Computed values

Formula & Space group & System & Functional & Remark & Result \\
\hline
InGaZnO$_{4}$ & No. 10 & lithium-for-zinc substitution next to a nitrogen-for-oxygen substitution, Ga and Zn ordered in rows, charge -1, spin 1/2, on the O site with 2 Ga and 2 Zn at a mean 2.03 Å, about Cs symmetry, nucleus: Zn with 1 N at 1.96 Å and 3 O at 1.98 to 2.05 Å, 1.96 Å from the atom with the most spin & DD-PBE0 on HSE06 geometries & the isotropic part lacks core polarization & ⁶⁷Zn isotropic hyperfine interaction A$_{iso}$ -27.1 MHz; Zn-67 anisotropic HFCC A$_{dip}$ (A∥ = A$_{iso}$ + 2A_dip) -1.28 MHz \\
wurtzite BeO & No. 186 & zinc-for-beryllium substitution, neutral charge state & DFT-r2SCAN & - & distance of the zinc atom from its nominal lattice position 0.00 Å \\
gaseous CrO2Me2 & - & name: dimethyldioxochromium & ωB97M-V without VV10//ωB97X-D3(BJ) & - & magnitude of the dipole moment 3.05 D \\
splitting of Ir(CH$_{2}$CHCH$_{2}$)(CO)$_{3}$* into Ir(CO)$_{3}$* + CH$_{2}$CHCH$_{2}$* on the mixed aluminum/iridium-terminated IrAl(110) surface & - & - & harmonic transition-state theory on rev-vdW-DF2 & this method missed its lab check on barriers & decadic logarithm of the forward rate coefficient in s⁻¹ at 200 °C 9.1; decadic logarithm of the forward rate coefficient in s⁻¹ at 300 °C 10.0; decadic logarithm of the forward rate coefficient in s⁻¹ at 400 °C 10.6; base-10 logarithm of the per-site reverse rate constant in s⁻¹ at 300 °C and unit coverages 5.1; log₁₀ of the surface reaction probability per collision from the gas phase at 300 °C 0.0 \\
non-crystalline In-Ga oxide of metal composition In:Ga = 1:2 & - & Ga atom (bonded to 4 O; to 5 O without the defect; 3.70 Å from the defect) at interstitial H (charge -1; as H on metal; nearest metals In at 1.8 Å, Ga at 2.1 Å, Ga at 3.1 Å, Ga at 3.4 Å and Ga at 3.7 Å) & DFT-r2SCAN & not checked against measurements; a learned potential made the glass; usually not the lowest form at this charge; without the cell's charged background, about 0.2 eV higher per unit of positive charge; with the core hole its sign may differ & initial-state ΔBE(Ga 1s) vs. the Ga mean in the defect-free film -0.16 eV; initial-state Ga 1s core-level shift (CLS) from the same atom's binding energy in the pristine structure -0.02 eV \\
Si$_{0.75}$Ge$_{0.25}$(001)/SiO$_{2}$ heterostructure with the Si$_{0.75}$Ge$_{0.25}$ epitaxially strained to Si & - & Si atom (bonded to 1 O at 1.74 Å, 1 Si at 2.33 Å and 1 Ge at 2.44 Å; 3.1 Å from the defect's centre; 0.8 Å into the amorphous SiO2 from the interface) at an O vacancy with added F (charge -1; 3.8 Å into the amorphous SiO2 from the interface) in a stack & r²SCAN ΔSCF on HSE06 geometries & atoms' shifts narrowly missed their lab check; one small model of the interface; the alloy is an ordered stand-in; the frozen core made Si's shifts 12% too large in test molecules & ΔBE (Si 2p, same atom, with defect minus without) -2.43 eV \\
bare (110) face of RuAl & - & surface Ru atom (bonded to 6 Al and 4 Ru, and to Cl and Al of the adsorbate; 0.1 Å above the adsorbate-free surface's top heavy atom; one of 2 alike) beside intact adsorbed AlCl3, coverage = 1.00/nm2 & r²SCAN+rVV10 & at best metastable, as a reacted form is lower & d$_{min}$(Ru–Al) 2.57 Å; longest Ru–Al bond length 2.68 Å; smallest bond length d(Ru–Ru) 2.89 Å; longest Ru–Ru bond length 3.12 Å; Ru–Cl bond length to the adsorbate 2.60 Å; Ru–Al bond length to the adsorbate 2.60 Å \\
OH⁻-mediated Y–O bond scission in the Y$_{2}$O$_{3}$ model cluster YCl$_{2}$(H$_{2}$O)-OY(OH)$_{2}$(H$_{2}$O) in water & - & hydrolysis reaction, 3 additional explicit waters, etchant concentration 1 mol/L & r²SCAN-D4/SMD//B3LYP-D4 & this method missed its lab check; the change with temperature is unreliable; rough, as its top isn't a saddle; the metal has fewer neighbors than in many solids, so may react far more easily than its film; the metal may hold too few waters; ωB97M-V's barriers on metals are below measured ones; forms with a further bridge, which can be much lower, were left out & decadic logarithm of the Eyring–Polanyi rate per bond in s⁻¹ at 80 °C with etchant at 1 mol dm⁻³ 5.7 \\
Al/F co-substituted polar orthorhombic Hf$_{0.5}$Zr$_{0.5}$O$_{2}$, Al at 3.12% of the cation sublattice and F at 1.56% of the anion sublattice & - & fully relaxed, one Zr$_{16}$Hf$_{15}$AlO$_{63}$F special quasirandom structure (SQS), single-domain, x_1 along the long axis and x_3 along P, with P referenced to fluorite & DFT-r2SCAN & not checked against measurements & stress-form piezoelectric constant (e33) -1.39 C m⁻²; stress-form piezoelectric constant (e31) -2.12 C m⁻²; stress-form piezoelectric constant (e32) -1.70 C m⁻²; stress-form piezoelectric constant (e15) -0.39 C m⁻²; stress-form piezoelectric constant (e24) 0.64 C m⁻² \\
clean Cu(111) single-crystal surface & - & ordered monolayer of the alcohol C18H38O (R-OH → RO* + ½ H2, R = octadecyl), 5.21 molecules per square nanometre, with 2 in the computational cell & rev-vdW-DF2 & this kind of calculation missed its lab check; such tilts were far too large & average tilt of the tails away from the perpendicular to the surface 31 deg \\
CH$_{3}$CH$_{2}$CH(ads) → CH$_{3}$CH$_{2}$C(ads) + H(ads) on TiSi(210) (Si termination, b < c < a setting) & - & - & harmonic transition-state theory on RPBE//rev-vdW-DF2 & - & decadic logarithm of the forward rate coefficient in s⁻¹ at 200 °C 4.5; decadic logarithm of the forward rate coefficient in s⁻¹ at 300 °C 6.1; decadic logarithm of the forward rate coefficient in s⁻¹ at 400 °C 7.2; base-10 logarithm of the per-site reverse rate constant in s⁻¹ at 300 °C and unit coverages 9.0 \\
cleavage of the Si–Ge bond by HF in water for the SiH$_{2}$F-GeH$_{3}$ cluster model of SiGe & - & 3 additional explicit water molecules, 1 M etchant, associative mechanism & ωB97M-V/SMD//B3LYP-D4 & this method missed its lab check; ωB97M-V's barriers for Ge and SiGe are far above those from measured etch rates & gas-phase electronic component of the free-energy barrier at 25 °C 85.0 kJ/mol; continuum solvation contribution to the Gibbs energy of activation at 25 °C -63.4 kJ/mol; zero-point energy contribution to the Gibbs free energy of activation at 25 °C 3.5 kJ/mol; finite-temperature enthalpy correction to the Gibbs free energy barrier (without ZPVE) at 25 °C 2.2 kJ/mol; entropy term (-TΔS) of the free energy barrier at 25 °C 42.7 kJ/mol \\